Task: estimate the PBEsol on HSE06 geometries result for the scandium–vacancy complex (Sc_Ga–V_Ga) in wurtzite gallium nitride (#186) (charge -2, spin 1/2, about C1 symmetry, nucleus: Ga with 4 N at 1.92 to 1.96 Å, 1.92 Å from the atom with the most spin, the lower in isotropic coupling's size of 2 such).
Answer: C_Q(⁶⁹Ga) 13.8 MHz and integrated spin magnetization in the atom's Voronoi volume -0.002 electrons

Task: estimate the HSE result for Li on Ga's site next to Si on Ga's site in β-Ga2O3 (C2/m) (charge +1, spin 1, on the Ga site with 4 O at a mean 1.84 Å and the Ga site with 4 O at a mean 1.84 Å, about C1 symmetry, nucleus: Ga with 6 O at 1.91 to 2.09 Å, 2.0 Å from the atom with the most spin) (remark: the sign means little, as η is near 1).
Answer: C_Q(⁶⁹Ga) -18.6 MHz and η 0.94